With r2SCAN meta-GGA, we obtain for a Ga atom (bonded to 5 O; to 4 O without the defect; 3.39 Å from the defect) at an O vacancy (charge +2; the missing O was bonded to 2 Ga and 1 Zn; nearest metals Ga at 2.3 Å, Ga at 2.5 Å, Ga at 2.6 Å, Zn at 3.1 Å and Ga at 3.4 Å) in a-GaZnO (Ga:Zn = 2:1) (remark: such values missed their lab check; a learned potential made the glass) a ⁷¹Ga quadrupolar coupling constant C_Q of -20.6 MHz and a quadrupolar asymmetry parameter ηQ of 0.32.